Simulation summary

Within DFT-r2SCAN, a Ga atom (bonded to 5 O; 2.86 Å from the defect) at interstitial H (charge +1; as a hydroxyl; nearest metals Zn at 2.2 Å, In at 2.6 Å, Ga at 2.7 Å, In at 2.8 Å and Ga at 2.9 Å) in non-crystalline InGaZnO4 (remark: not checked against measurements; a learned potential made the glass; without the cell's charged background, about 0.2 eV higher per unit of positive charge; with the core hole its sign may differ) is found to have an initial-state Ga 1s binding-energy shift (relative to its element's mean in the defect-free film) of 0.46 eV and an initial-state Ga 1s binding-energy shift (relative to the same atom without the defect) of -0.02 eV. Within DFT-r2SCAN, a Ga atom (bonded to 4 O; 2.59 Å from the defect) at interstitial H (charge -1; as a hydroxyl; nearest metals Ga at 2.4 Å, Ga at 2.5 Å, Ga at 2.5 Å, Ga at 2.6 Å and Ga at 2.7 Å) in non-crystalline Ga2O3 (remark: not checked against measurements; a learned potential made the glass; metals trap two of the electrons, and in HSE06 such forms are almost never as stable as charge +1; includes a lasting rearrangement of the glass; without the cell's charged background, about 0.2 eV higher per unit of positive charge; with the core hole its sign may differ) is found to have an initial-state Ga 1s binding-energy shift (relative to its element's mean in the defect-free film) of 0.63 eV and an initial-state Ga 1s binding-energy shift (relative to the same atom without the defect) of 0.05 eV.